DFT results

atomic N adsorbed on Ru(0001) precovered with 1.3 cod per nm², 1.59 nm² cell, cod: 1,5-cyclooctadiene; rev-vdW-DF2; shortest bond from adsorbate N to surface Ru: 1.92 Å